Simulation summary

At the level of a collision-limit estimate on ωB97M-V//PBE0-D3(BJ) with Lindemann falloff, the gas-phase reaction Co(Me-amd)2 → Co(Me-amd) + Me-amd (Me-amd: N,N'-dimethylacetamidinate) (remark: not checked against measurements; a ground state's spin is unsure) shows a log10 of the upper limit to the rate constant in s⁻¹ at 300 °C in 100 Pa of N2 of -16.0.
According to a collision-limit estimate on ωB97M(2)//PBE0-D3(BJ) with Lindemann falloff, the gas-phase reaction Ru(PF3)5 → Ru(PF3)4 + PF3 (remark: not checked against measurements) has a log10 of the upper limit to the rate constant in s⁻¹ at 300 °C in 100 Pa of N2 of 2.5.